DFT results

According to rev-vdW-DF2, Cr₄OS₃Cl₄ (space group Pmm2, #25) has a largest local magnetic moment (spin contribution) of 2.986 μ_B. According to PBE+U, TlPbCrF6 (space group P-31c) has a largest local magnetic moment (spin contribution) of 2.920 μ_B.